With AM05, we obtain for hexagonal YNi2Ga (P6_3/mmc) a DOS within ~0.2 eV of EF of 0.568 states/eV per atom.

With BEEF-vdW, we obtain for trigonal Li7Ag2 (P-31m) a DOS within ~0.2 eV of EF of 0.378 states/eV per atom.